First-principles data

ωB97M-V//ωB97X-D3(BJ) run on gas-phase formation of RuHCl₃ and SiHCl₃ from RuCl₄ and SiH₂Cl₂ via ligand exchange (remark: not checked against measurements; a ground state's spin is unsure) finished: ΔH‡ (298 K, singlet path, vs. separated reactants) = 59.2 kJ/mol
ωB97M-V//ωB97X-D3(BJ) run on the gas-phase protolysis Si(OCH3)4 + HI → SiI(OCH3)3 + CH3OH (remark: this method missed its lab check on activation energies) finished: ΔH‡ (298 K, singlet path, vs. separated reactants) = 76.1 kJ/mol
PW6B95-D3(BJ)//ωB97X-D3(BJ) run on the gas-phase oxidative addition Ru(cod)(CO)2 + SiH2Cl2 → Ru(SiH2Cl)(cod)Cl(CO)2, cod: 1,5-cyclooctadiene (remark: the same calculation in ωB97M-V missed its lab check on activation energies) finished: ΔH‡ (298 K, singlet path, vs. separated reactants) = -14.0 kJ/mol
r2SCAN-D4//ωB97X-D3(BJ) run on protonolysis reaction TiClI₃(g) + HCl(g) → TiCl₂I₂(g) + HI(g) (remark: the same calculation in ωB97M-V missed its lab check on activation energies) finished: ΔH‡ (298 K, singlet path, vs. separated reactants) = 38.8 kJ/mol
PW6B95-D3(BJ)//ωB97X-D3(BJ) run on gas-phase reaction MoO₂F₂ + (CH₃)₃CNH₂ → MoO₂((CH₃)₃CNH)F + HF (remark: the same calculation in ωB97M-V missed its lab check on activation energies) finished: ΔH‡ (298 K, singlet path, vs. separated reactants) = 18.9 kJ/mol
PW6B95-D3(BJ)//ωB97X-D3(BJ) run on the gas-phase reaction CoCp(CO)2 + Si(OH)(OSiH3)3 → Co(OH)(CO)2 + Si(OSiH3)3(cyclo[CHCHCHCHCH]), second reactant: a molecular model of a lone silanol; surface modeled: silica (remark: not checked against measurements; the saddle lies below the separated products; another of the model's groups binds in the highest saddle, which may lie too low) finished: enthalpy of activation at 298 K (triplet pathway, from separated reactants) = 141.0 kJ/mol
CCSD(T)//ωB97X-D3(BJ) run on gas-phase formation of Sn(CH₃)₃Cl and SiH₂ClCH₃ from Sn(CH₃)₄ and SiH₂Cl₂ via ligand exchange (remark: not checked against measurements; part of the path wasn't followed, so the barrier may be higher; its basis overbinds saddles with such heavy atoms, so the barrier is probably too low) finished: ΔH‡ (298 K, singlet path, vs. separated reactants) = 155.4 kJ/mol
PBE0-D3(BJ)//ωB97X-D3(BJ) run on gas-phase abstraction ScCp2Cl + SiH3 → ScCp2 + SiH3Cl (remark: the same calculation in ωB97M-V missed its lab check on activation energies; the saddle lies below the separated products) finished: ΔH‡(298 K) relative to separated reactants on the doublet surface = -33.7 kJ/mol
PBE0-D3(BJ)//ωB97X-D3(BJ) run on the gas-phase protolysis TaHCp2Cl2 + HCl → TaCp2Cl3 + H2 (remark: the same calculation in ωB97M-V missed its lab check on activation energies) finished: ΔH‡ (298 K, singlet path, vs. separated reactants) = 84.4 kJ/mol
PW6B95-D3(BJ)//ωB97X-D3(BJ) run on reaction of MoO₂Br₂ with Si₂Cl₆ to form MoO₂(SiCl₃)Br and SiBrCl₃ in the gas phase (remark: not checked against measurements) finished: ΔH‡ (298 K, singlet path, vs. separated reactants) = 201.6 kJ/mol
PW6B95-D3(BJ)//ωB97X-D3(BJ) run on protolysis reaction WCl₆(g) + CH₃C(O)OH(g) → W(CH₃C(O)O)Cl₅(g) + HCl(g) (remark: the same calculation in ωB97M-V missed its lab check on activation energies; part of the path wasn't followed, so the barrier may be higher) finished: ΔH‡ (298 K, singlet path, vs. separated reactants) = 78.1 kJ/mol
PBE0-D3(BJ)//ωB97X-D3(BJ) run on abstraction reaction Sn(CH₃)₄ + O → Sn(CH₂)(CH₃)₃ + OH in the gas phase (remark: the same calculation in ωB97M-V missed its lab check on activation energies) finished: enthalpy of activation at 298 K (triplet pathway, from separated reactants) = -1.9 kJ/mol
PW6B95-D3(BJ)//ωB97X-D3(BJ) run on gas-phase silylation NbH3Cp2 + SiH4 → NbH2(SiH3)Cp2 + H2 (remark: not checked against measurements; a lower saddle may exist) finished: ΔH‡ (298 K, singlet path, vs. separated reactants) = 192.8 kJ/mol
r2SCAN-D4//ωB97X-D3(BJ) run on abstraction reaction Si(CH₃)₄ + H → Si(CH₂)(CH₃)₃ + H₂ in the gas phase (remark: the same calculation in ωB97M-V missed its lab check on activation energies) finished: ΔH‡(298 K) relative to separated reactants on the doublet surface = 8.0 kJ/mol
CCSD(T)//ωB97X-D3(BJ) run on the gas-phase abstraction GaF3 + GeH3 → GaF2 + GeH3F (remark: the same calculation in ωB97M-V missed its lab check on activation energies; its basis overbinds saddles with such heavy atoms, so the barrier is probably too low) finished: ΔH‡(298 K) relative to separated reactants on the doublet surface = -3.5 kJ/mol
PW6B95-D3(BJ)//ωB97X-D3(BJ) run on gas-phase reaction Cu(acac) + H₂O → CuH(acac)(OH), acac: acetylacetonate (remark: the same calculation in ωB97M-V missed its lab check on activation energies) finished: ΔH‡ (298 K, singlet path, vs. separated reactants) = 105.6 kJ/mol